AlZr$_{2}$Mg [I4/mmm, tetragonal] | PET-MAD-S 1.6 (machine-learned potential) | ΔE$_{f}$: -0.23 eV/atom
AlTaTi$_{2}$C$_{2}$ [P3m1, trigonal] | HSE06 (remark: doubtful: it includes the strain energy of another functional's geometry) | ΔE$_{f}$: -0.89 eV/atom
AlCuMg [Cmcm, orthorhombic] | GAM (remark: doubtful: it relaxed to a cell whose proportions differ from the given one's by over 8%) | ΔE$_{f}$: 0.05 eV/atom
YInSc$_{2}$N$_{4}$ [P4mm, tetragonal] | r2SCAN | ΔE$_{f}$: -1.55 eV/atom
CdBeSi$_{2}$P$_{4}$ [I$\bar{4}$, tetragonal] | r2SCAN | ΔE$_{f}$: -0.32 eV/atom
Sn$_{3}$TaS$_{5}$TeSe$_{2}$ [Pm, monoclinic] | rVV10 | ΔE$_{f}$: -0.51 eV/atom
Al$_{3}$GaP$_{3}$As [Pmm2, orthorhombic] | BEEF-vdW | ΔE$_{f}$: -0.55 eV/atom
TaScCaBaO$_{6}$ [F$\bar{4}$3m, cubic] | LDA | ΔE$_{f}$: -3.54 eV/atom
Ga$_{4}$SeS$_{3}$ [Cm, monoclinic] | HSE06+D3(BJ) | ΔE$_{f}$: -0.79 eV/atom
Au2Al2STeSe2 [C2] | PET-MAD-S 1.6 (machine-learned potential) | ΔE$_{f}$: -0.56 eV/atom
AlInAg$_{2}$SeS$_{3}$ [P1, triclinic] | PET-OMat-S (machine-learned potential) | ΔE$_{f}$: -0.59 eV/atom
Cd$_{3}$MgTe$_{2}$SSe [Pm, monoclinic] | LDA | ΔE$_{f}$: -0.60 eV/atom
Ti$_{2}$HfS$_{3}$Se$_{3}$ [P3m1, trigonal] | rev-vdW-DF2 (remark: doubtful: it includes the strain energy of another functional's geometry) | ΔE$_{f}$: -1.36 eV/atom
ScCu4ZnAl2 [P4/mmm] | PBEsol | ΔE$_{f}$: -0.25 eV/atom
ZnCuAgGeTe$_{4}$ [I$\bar{4}$, tetragonal] | LDA (remark: doubtful: it includes the strain energy of another functional's geometry) | ΔE$_{f}$: 0.04 eV/atom
PbCdGeO$_{4}$ [Pmc2$_{1}$, orthorhombic] | LDA | ΔE$_{f}$: -1.14 eV/atom